Computed values

UCuGa [P63/mmc], (11-20) surface, 6.9 Å film / r2SCAN / total magnetic moment per atom: 1.04 μB/atom